pyridine adsorbed on AlN(0001), with OH on three in four of the top Al atoms and H2O on the rest, coverage 1.00 per nm², intact by r²SCAN+rVV10 (remark: the slab has an unscreened polarization field; the surface is metastable, as it has a lower form) => surface deformation energy 0.60 eV, ΔE_def of the adsorbate 0.02 eV, adsorbate-surface interaction energy E_int at the adsorbed geometry -1.23 eV, non-local dispersion part of the adsorption energy -0.25 eV
SiH3(NMe2) adsorbed on bare β-Si3N4(10-10), coverage 0.76 per nm², intact by r²SCAN+rVV10 (remark: at best metastable, as a reacted form is lower in r2SCAN+rVV10) => surface deformation energy 0.57 eV, ΔE_def of the adsorbate 0.40 eV, adsorbate-surface interaction energy E_int at the adsorbed geometry -3.66 eV, non-local dispersion part of the adsorption energy -0.39 eV
Hf(NEtMe)4 adsorbed on bare hexagonal La2O3(0001), coverage 0.83 per nm², intact by r²SCAN+rVV10 => surface deformation energy 0.44 eV, ΔE_def of the adsorbate 1.44 eV, adsorbate-surface interaction energy E_int at the adsorbed geometry -4.51 eV, non-local dispersion part of the adsorption energy -1.23 eV
RuCp2 adsorbed on GaAs(110), with one OH on each top Ga and one H on each top As, coverage 0.74 per nm², intact by r²SCAN+rVV10 (remark: the surface is metastable, as it has a lower form) => surface deformation energy 0.04 eV, ΔE_def of the adsorbate 0.02 eV, adsorbate-surface interaction energy E_int at the adsorbed geometry -0.71 eV, non-local dispersion part of the adsorption energy -0.37 eV
NH2 on Pt(111) with one fcc-hollow O per four surface Pt atoms in a (2×2) arrangement, coverage 0.94 per nm², intact by r²SCAN+rVV10 => surface deformation energy 0.72 eV, ΔE_def of the adsorbate 0.04 eV, adsorbate-surface interaction energy E_int at the adsorbed geometry -3.06 eV, non-local dispersion part of the adsorption energy -0.16 eV, change in zero-point vibrational energy on adsorption 0.24 eV, highest harmonic wavenumber of the adsorbate 3536 1/cm
SiMe3Cl adsorbed on hydroxylated MgO(111), with 13.1 bridging OH per nm², coverage 1.09 per nm², intact by r²SCAN+rVV10 => surface deformation energy 0.06 eV, ΔE_def of the adsorbate 0.00 eV, adsorbate-surface interaction energy E_int at the adsorbed geometry -0.53 eV, non-local dispersion part of the adsorption energy -0.30 eV
atomic N adsorbed on fluorinated monoclinic ZrO2(001), with 7.5 bridging F per nm², coverage 0.93 per nm² by r²SCAN+rVV10 (remark: a bond of the surface opens) => surface deformation energy 4.74 eV, adsorbate-surface interaction energy E_int at the adsorbed geometry -6.39 eV, non-local dispersion part of the adsorption energy -0.11 eV, change in zero-point vibrational energy on adsorption 0.12 eV, highest harmonic wavenumber of the adsorbate 1386 1/cm
HCOOH on a Si0.5Ge0.5(100) slab with Si-bound OH and Ge-bound H on each dimer, on alternating sides of the row, coverage 0.82 per nm², intact by r²SCAN+rVV10 (remark: one random arrangement of the alloy) => surface deformation energy 0.08 eV, ΔE_def of the adsorbate 0.06 eV, adsorbate-surface interaction energy E_int at the adsorbed geometry -0.96 eV, non-local dispersion part of the adsorption energy -0.16 eV, change in zero-point vibrational energy on adsorption 0.05 eV, highest harmonic wavenumber of the adsorbate 3073 1/cm
BCl3 on Ge(100)-(2×1) where every dimer carries one SH on one atom and one H on the other, the SH always on the same side of the row, coverage 0.78 per nm², intact by r²SCAN+rVV10 => surface deformation energy 0.28 eV, ΔE_def of the adsorbate 1.14 eV, adsorbate-surface interaction energy E_int at the adsorbed geometry -2.04 eV, non-local dispersion part of the adsorption energy -0.40 eV, change in zero-point vibrational energy on adsorption 0.01 eV, highest harmonic wavenumber of the adsorbate 771 1/cm
W(CO)6 adsorbed on the clean GaN(10-10) surface, coverage 1.01 per nm², intact by r²SCAN+rVV10 (remark: at best metastable, as a reacted form is lower in r2SCAN+rVV10) => surface deformation energy 1.12 eV, ΔE_def of the adsorbate 2.06 eV, adsorbate-surface interaction energy E_int at the adsorbed geometry -5.40 eV, non-local dispersion part of the adsorption energy -0.70 eV
PH3 on unpassivated amorphous HfO2, coverage 0.84 per nm², intact by r²SCAN+rVV10 (remark: one small patch, and a learned potential made the glass) => surface deformation energy 0.16 eV, ΔE_def of the adsorbate 0.09 eV, adsorbate-surface interaction energy E_int at the adsorbed geometry -1.36 eV, non-local dispersion part of the adsorption energy -0.21 eV, change in zero-point vibrational energy on adsorption 0.09 eV, highest harmonic wavenumber of the adsorbate 2497 1/cm
Si2Cl6 on the (0001) surface of θ-TaN with a full NH layer in the positions of the next N, coverage 1.12 per nm², intact by r²SCAN+rVV10 (remark: an idealized termination) => surface deformation energy 0.00 eV, ΔE_def of the adsorbate 0.07 eV, adsorbate-surface interaction energy E_int at the adsorbed geometry -0.60 eV, non-local dispersion part of the adsorption energy -0.51 eV
Cl2 adsorbed on bare bixbyite-structured Y2O3(111), coverage 0.52 per nm², intact by r²SCAN+rVV10 (remark: at best metastable, as a reacted form is lower in r2SCAN+rVV10) => surface deformation energy 0.21 eV, ΔE_def of the adsorbate 0.34 eV, adsorbate-surface interaction energy E_int at the adsorbed geometry -1.57 eV, non-local dispersion part of the adsorption energy -0.16 eV, change in zero-point vibrational energy on adsorption 0.02 eV, highest harmonic wavenumber of the adsorbate 339 1/cm
GaEt3 adsorbed on fluorinated β-Ga2O3(010), with 2.9 terminal F and 8.7 bridging F per nm², coverage 0.73 per nm², intact by r²SCAN+rVV10 (remark: the surface is metastable, as it has a lower form; at best metastable, as a reacted form is lower in r2SCAN+rVV10) => surface deformation energy 0.49 eV, ΔE_def of the adsorbate 0.38 eV, adsorbate-surface interaction energy E_int at the adsorbed geometry -2.26 eV, non-local dispersion part of the adsorption energy -0.57 eV
Zr(NMe2)4 adsorbed on bare In0.5Ga0.5As(110), coverage 0.51 per nm², intact by r²SCAN+rVV10 (remark: the alloy is an ordered stand-in) => surface deformation energy 0.63 eV, ΔE_def of the adsorbate 1.26 eV, adsorbate-surface interaction energy E_int at the adsorbed geometry -4.07 eV, non-local dispersion part of the adsorption energy -0.82 eV
MeOH adsorbed on a free monolayer of MoSe2, coverage 0.66 per nm², intact by r²SCAN+rVV10 => surface deformation energy 0.00 eV, ΔE_def of the adsorbate 0.00 eV, adsorbate-surface interaction energy E_int at the adsorbed geometry -0.24 eV, non-local dispersion part of the adsorption energy -0.14 eV, change in zero-point vibrational energy on adsorption 0.02 eV, highest harmonic wavenumber of the adsorbate 3805 1/cm